Simulation summary

When Eu2RuH6 (space group Fm-3m) is calculated with EV93, the largest local magnetic moment (spin contribution) is 6.625 μB.
We ran PBEsol+SOC on RbHoS2 (space group R-3m) (remark: not the ground state) and found that its largest local magnetic moment (spin contribution) is 3.633 μB and its maximum absolute local orbital moment is 3.802 μB.
We ran WC on BaAgCrTe3 (space group P21/m) and found that its largest local magnetic moment (spin contribution) is 3.361 μB.
We ran r2SCAN+rVV10 on In15PdSb16 (space group I-43m) (remark: doubtful) and found that its largest local magnetic moment (spin contribution) is 0.043 μB.
We ran rev-vdW-DF2 on a 2D form of MgNi3F8 (space group R-3m) (1 monolayer) and found that its largest local magnetic moment (spin contribution) is 1.663 μB.
When Cs4CdNi3F12 (space group R-3m) is calculated with r2SCAN+rVV10, the largest local magnetic moment (spin contribution) is 1.744 μB.
We ran hybrid DFT (HSE06) on the (100) surface of Np2Rh2In (space group P4/mbm) (3.7 Å film) (remark: doubtful: differences from other cells or methods may come from unequal k-meshes, smearings or other settings) and found that its largest local magnetic moment (spin contribution) is 3.616 μB.
When Mn6FeGaN2 (space group Fm-3m) is calculated with hybrid DFT (HSE06), the largest local magnetic moment (spin contribution) is 3.491 μB.
We ran DFT (LDA) on the (1 1 0) CrTaC2 surface (space group P4/mmm) (4.3 Å thick film) (remark: doubtful) and found that its largest local magnetic moment (spin contribution) is 0.001 μB.
We ran HSE03 on a Ti atom occupying a Mn lattice site (TiMn) in MnTe2 (space group P-3m1) (substituted fraction x = 1/9) and found that its largest local magnetic moment (spin contribution) is 4.089 μB.
We ran hybrid DFT (HSE06) on the (1 0 0) TlFeSe2 surface (space group C2/m) (5.1 Å thick film) and found that its largest local magnetic moment (spin contribution) is 2.809 μB.
When KVS2O8 (space group R-3) is calculated with r2SCAN+D3(BJ), the largest local magnetic moment (spin contribution) is 1.672 μB.
We ran DFT-PBEsol on the (11-20) surface of FrOsF6 (space group R-3) (4.0 Å film) and found that its largest local magnetic moment (spin contribution) is 1.583 μB.
We ran DFT (r2SCAN) on CrRuFeGe (space group R3m) (remark: doubtful) and found that its largest local magnetic moment (spin contribution) is 2.223 μB.
When V substituting for Pt in 1T-PtS2 (space group P-3m1) (11.1% V) is calculated with GAM, the largest local magnetic moment (spin contribution) is 1.631 μB.
When a neutral native Cu interstitial (Cu_i) in RaCuB2O5 (space group C2) (supercell of 27 atoms) is calculated with DFT-PBEsol, the largest local magnetic moment (spin contribution) is 0.555 μB.
We ran r2SCAN+rVV10 on CuAuF5 (space group C2/c) and found that its largest local magnetic moment (spin contribution) is 0.772 μB.
We ran hybrid DFT (HSE06) on the (0001) surface of NpI3 (space group P63/m) (9.1 Å film) (remark: not the ground state) and found that its largest local magnetic moment (spin contribution) is 3.972 μB.
When Ti5Cr2C2N5 (space group R3m) is calculated with HSE12, the largest local magnetic moment (spin contribution) is 2.502 μB.
We ran PBEsol+SOC on AgFeI4 (space group I-4) (remark: not the ground state; doubtful: the moment doesn't fit the electron count, so bands are partly filled on this k-mesh) and found that its largest local magnetic moment (spin contribution) is 3.452 μB and its maximum absolute local orbital moment is 0.123 μB.
When a W atom occupying an In lattice site (WIn) in monoclinic In2Ge2O7 (substituted fraction x = 1/6) is calculated with DFT (r2SCAN) (remark: doubtful: differences from other cells or methods may come from unequal k-meshes, smearings or other settings), the largest local magnetic moment (spin contribution) is 1.548 μB.
We ran vdW-DF-cx on Mg4NiO5 (space group C2/m) and found that its largest local magnetic moment (spin contribution) is 1.536 μB.
We ran hybrid DFT (HSE06) on the (0 0 1) trirutile Cr2TeO6 surface (4.6 Å thick film) and found that its largest local magnetic moment (spin contribution) is 2.506 μB.
When Mg2InCr3S8 (space group R-3m) is calculated with AK13 (remark: not the ground state), the largest local magnetic moment (spin contribution) is 3.169 μB.